Calculated properties

crystal, symmetry, method, bulk modulus B [GPa]
ordered Rb0.75Li0.25BF4, #6, r²SCAN, 16
Ca4V3O7, #166, r²SCAN+U, 144
Mn2RhIr, #65, r²SCAN, 197
CsCuCoF6, C2/c, r²SCAN+U, 53